DFT results

Q: What does DFT-PBE give for Cu2H2OS in Pm (-2.4% uniaxial strain along [010], other dimensions held)?
A: The mean distance to the nearest neighbour is 1.478 Å, the shortest distance from Cu to its first shell of neighbours is 1.990 Å and the longest distance from Cu to its first shell of neighbours is 2.578 Å.

Task: estimate the rev-vdW-DF2 result for W2Ti2SeSTe6 in Pm (+1.5% biaxial strain in the (001) plane, other dimensions held).
Answer: mean distance to the nearest neighbour 2.626 Å, shortest distance from Te to its first shell of neighbours 2.747 Å and longest distance from Te to its first shell of neighbours 2.818 Å

Task: estimate the DFT-PBEsol result for rhombohedral ScInGa2O6 in R3 (+2.25% biaxial strain parallel to (0001), zero out-of-plane strain).
Answer: mean distance to the nearest neighbour 1.998 Å, shortest distance from O to its first shell of neighbours 1.963 Å and longest distance from O to its first shell of neighbours 2.266 Å

Q: What does DFT (LDA) give for trigonal GaAlAsSb in P3m1 (same cell size and shape as GaAlPSb)?
A: The mean distance to the nearest neighbour is 2.445 Å and the mean distance from the As site to its 4 nearest neighbours is 2.435 Å.